* Zr2Fe3Ge [#194], under biaxial strain of -1.2% in the (0001) plane: DFT (LDA) total magnetic moment per atom 0.59 Bohr magnetons per atom
* NiClI, sheet, both in-plane lattice constants changed by -1.2%: DFT (PBE) (remark: doubtful) total magnetic moment per atom 0.65 Bohr magnetons per atom
* GdAgSSe [#109]: DFT (PBEsol) total magnetic moment per atom 1.75 Bohr magnetons per atom
* CsVBr3 [#194], under biaxial strain of +1.5% in the (10-10) plane: HSE06+D3(BJ) (remark: not the ground state) total magnetic moment per atom 0.60 Bohr magnetons per atom
* Sr2Co2Zn5F18 [#2]: DFT (r2SCAN) total magnetic moment per atom 0.00 Bohr magnetons per atom
* CoNi2WO6 [#146], at 4 gigapascals: PBEsol+U total magnetic moment per atom 0.30 Bohr magnetons per atom
* cubic CaCoO3: revPBE (remark: doubtful) total magnetic moment per atom 0.49 Bohr magnetons per atom
* Fe2PtNi [#47], under biaxial strain of +3% in the (010) plane: DFT (LDA) total magnetic moment per atom 1.64 Bohr magnetons per atom